Simulation summary

MgO [Fm-3m], Nb on Mg's site, charge +2, spin 1/2, about D4h symmetry, nucleus: O with 6 Mg at 2.05 to 2.12 Å, 4.7 Å from the atom with the most spin, mean of 8 alike / DD-PBE0 on HSE06 geometries / Fermi contact hyperfine coupling a_iso of ¹⁷O: -0.63 MHz / anisotropic ¹⁷O hyperfine coupling constant b (A∥ = a + 2b): -0.23 MHz / e²qQ/h for ¹⁷O: -0.08 MHz / site spin magnetisation (Voronoi-cell integration): 0.001 electrons
ordered Hf0.5Zr0.5O2 [Pc, monoclinic], W(Hf)–La(Zr) pair, polar orthorhombic phase, Hf and Zr in alternate (001) planes, charge -1, spin 1, about C1 symmetry, nucleus: O with 1 W at 2.06 Å, 1 Hf at 2.15 Å and 1 Zr at 2.17 Å, 2.06 Å from the atom with the most spin / r²SCAN on HSE06 geometries (remark: in a test radical the isotropic part was over 25% off the all-electron value) / Fermi contact hyperfine coupling a_iso of ¹⁷O: -1.88 MHz / anisotropic ¹⁷O hyperfine coupling constant b (A∥ = a + 2b): 1.94 MHz
monoclinic ZrO2 [P21/c], Ca on Zr's site next to F on O's site, charge 0, spin 1/2, on the O site with 3 Zr at a mean 2.09 Å, about C1 symmetry, nucleus: O with 2 Zr at 2.06 to 2.14 Å, 1 O at 2.13 Å and 1 Ca at 2.36 Å, with the most spin / PBEsol on HSE06 geometries (remark: this charge is never the stable one) / Fermi contact hyperfine coupling a_iso of ¹⁷O: -30.5 MHz / anisotropic ¹⁷O hyperfine coupling constant b (A∥ = a + 2b): -78.5 MHz / e²qQ/h for ¹⁷O: -8.15 MHz / site spin magnetisation (Voronoi-cell integration): 0.512 electrons
hexagonal La2O3 [P-3m1], N on O's site next to N on O's site, charge +2, spin 1, on the O site with 6 La at a mean 2.73 Å and the O site with 4 La at a mean 2.39 Å, about Cs symmetry, nucleus: O with 6 La at 2.61 to 2.88 Å, 4.11 Å from the atom with the most spin, mean of 2 alike / DD-PBE0 on HSE06 geometries / Fermi contact hyperfine coupling a_iso of ¹⁷O: -0.85 MHz / anisotropic ¹⁷O hyperfine coupling constant b (A∥ = a + 2b): -0.66 MHz / e²qQ/h for ¹⁷O: 0.59 MHz / site spin magnetisation (Voronoi-cell integration): 0.009 electrons
rutile SnO2 [P42/mnm, tetragonal], Co(Sn), charge +1, spin 1, about C2v symmetry, nucleus: O with 1 Co at 1.91 Å and 2 Sn at 2.09 to 2.11 Å, 1.91 Å from the atom with the most spin, mean of 4 alike / DD-PBE0 on HSE06 geometries (remark: the ground state is unsure) / Fermi contact hyperfine coupling a_iso of ¹⁷O: -3.75 MHz / anisotropic ¹⁷O hyperfine coupling constant b (A∥ = a + 2b): -7.18 MHz / e²qQ/h for ¹⁷O: 7.09 MHz / site spin magnetisation (Voronoi-cell integration): 0.027 electrons
m-HfO2, F(O)–Ba(Hf) pair, charge 0, spin 1/2, on the O site with 3 Hf at a mean 2.08 Å, about C1 symmetry, nucleus: O with 3 Hf at 2.00 to 2.88 Å, 1 O at 2.04 Å and 1 Ba at 2.45 Å, 2.04 Å from the atom with the most spin / r²SCAN on HSE06 geometries (remark: this charge is never the stable one; in a test radical the isotropic part was over 25% off the all-electron value) / Fermi contact hyperfine coupling a_iso of ¹⁷O: -85.3 MHz / anisotropic ¹⁷O hyperfine coupling constant b (A∥ = a + 2b): -71.2 MHz
α-Al2O3 [R-3c], Cl on O's site next to Si on Al's site, charge +1, spin 1/2, about C1 symmetry, nucleus: O with 1 Si at 1.68 Å and 3 Al at 1.88 to 2.12 Å, 1.68 Å from the atom with the most spin / DD-PBE0 on HSE06 geometries (remark: this charge is never the stable one) / Fermi contact hyperfine coupling a_iso of ¹⁷O: -93.1 MHz / anisotropic ¹⁷O hyperfine coupling constant b (A∥ = a + 2b): -8.65 MHz / e²qQ/h for ¹⁷O: -2.84 MHz / site spin magnetisation (Voronoi-cell integration): 0.055 electrons
alpha-quartz SiO2, S(O)–Ga(Si) pair, charge 0, spin 1/2, about C1 symmetry, nucleus: O with 1 Si at 1.59 Å and 1 Ga at 1.79 Å, 2.89 Å from the atom with the most spin / r²SCAN on HSE06 geometries (remark: in a test radical the isotropic part was over 25% off the all-electron value) / Fermi contact hyperfine coupling a_iso of ¹⁷O: -18.1 MHz / anisotropic ¹⁷O hyperfine coupling constant b (A∥ = a + 2b): -11.3 MHz
argutite (GeO2), Au(Ge), charge -1, spin 1, about D2h symmetry, nucleus: O with 3 Ge at 1.85 to 1.90 Å, 4.39 Å from the atom with the most spin, mean of 2 alike / PBEsol on HSE06 geometries / Fermi contact hyperfine coupling a_iso of ¹⁷O: -18.0 MHz / anisotropic ¹⁷O hyperfine coupling constant b (A∥ = a + 2b): -1.20 MHz / e²qQ/h for ¹⁷O: 7.55 MHz / site spin magnetisation (Voronoi-cell integration): 0.017 electrons
zircon-type HfSiO4, Ti(Hf), charge -1, spin 1/2, about D2d symmetry, nucleus: O with 1 Si at 1.63 Å and 2 Hf at 2.11 to 2.25 Å, 4.35 Å from the atom with the most spin, mean of 8 alike / DD-PBE0 on HSE06 geometries / Fermi contact hyperfine coupling a_iso of ¹⁷O: -0.30 MHz / anisotropic ¹⁷O hyperfine coupling constant b (A∥ = a + 2b): -0.16 MHz / site spin magnetisation (Voronoi-cell integration): 0.000 electrons
cubic Y2O3 [Ia-3, cubic], Bi(Y), charge -3, spin 1/2, on the Y site with 6 O at a mean 2.28 Å, about C1 symmetry, nucleus: O with 4 Y at 2.23 to 2.33 Å, 3.49 Å from the atom with the most spin / DD-PBE0 on HSE06 geometries (remark: this charge is never the stable one) / Fermi contact hyperfine coupling a_iso of ¹⁷O: -13.4 MHz / anisotropic ¹⁷O hyperfine coupling constant b (A∥ = a + 2b): -3.17 MHz / e²qQ/h for ¹⁷O: -1.20 MHz / site spin magnetisation (Voronoi-cell integration): 0.037 electrons
rutile TiO2, Co(Ti), charge +1, spin 1, about C1 symmetry, nucleus: O with 1 Co at 1.81 Å and 2 Ti at 2.21 to 2.23 Å, with the most spin, mean of 2 alike / r²SCAN on HSE06 geometries (remark: this charge is never the stable one; in a test radical the isotropic part was over 25% off the all-electron value) / Fermi contact hyperfine coupling a_iso of ¹⁷O: -37.7 MHz / anisotropic ¹⁷O hyperfine coupling constant b (A∥ = a + 2b): -45.8 MHz
β-Ga2O3, S(O), charge +3, spin 1/2, on the O site with 3 Ga at a mean 1.91 Å, about C1 symmetry, nucleus: O with 3 Ga at 1.80 to 1.95 Å, 2.96 Å from the atom with the most spin / DD-PBE0 on HSE06 geometries (remark: this charge is never the stable one) / Fermi contact hyperfine coupling a_iso of ¹⁷O: -7.09 MHz / anisotropic ¹⁷O hyperfine coupling constant b (A∥ = a + 2b): -5.94 MHz / e²qQ/h for ¹⁷O: 6.55 MHz / site spin magnetisation (Voronoi-cell integration): 0.034 electrons